Calculated properties

2H-MoTe$_{2}$, $\mathrm{F_{i}}$ defect / r²SCAN+rVV10 / distance from the F atom to its nearest neighbour, Te (charge +1) 1.97 Å
trigonal Te (space group P3$_{1}$21, No. 152), $\mathrm{F_{Te}}$ defect / DD-RSH-CAM / distance from the F atom to its nearest neighbour, Te (charge +1) 1.98 Å / displacement of the F atom from the lattice site (charge +1) 1.14 Å / distance from the F atom to its nearest neighbour, Te (charge 0) 1.98 Å / displacement of the F atom from the lattice site (charge 0) 1.12 Å / distance from the F atom to its nearest neighbour, Te (charge -1) 1.97 Å / displacement of the F atom from the lattice site (charge -1) 1.17 Å